MoSe1.267Te0.733 [P63/mmc], random alloy / HSE06 / band gap from the valence band maximum to the conduction band edge at K: 1.63 eV
orthorhombic Hf2Ga3 (100) [Fdd2], top layer HfGa, then Ga / r2SCAN / WF: 3.96 eV
wurtzite CdS [P63mc], interstitial S / r²SCAN+rVV10 with HSE06 band edges / ZPL energy for electron capture by the +1 charge state: 1.57 eV / Franck–Condon shift for electron capture at charge +1: 0.46 eV / vertical emission energy for radiative electron capture by the +1 state: 1.11 eV / luminescence band width at 300 K for capture of an electron by the defect with charge +1: 0.39 eV
Chevrel phase CdMo6S8 / r2SCAN / computed E_gap: 0.00 eV [experimental value: band gap 0 eV (Chevrel, a metal, no gap)]